Sn5SiGe6 (P3m1, No. 156), biaxially strained by +1% in the (11-20) plane by GFN1-xTB (tight binding) → energy relative to the unstrained cell 1.748 meV/atom, mean in-plane stress, positive in tension 1.043 GPa
TiPdTe4 (P-3m1, No. 164) by rev-vdW-DF2 → resistivity times mean free path, ρλ (along c) 60.98 10⁻¹⁶ Ω m²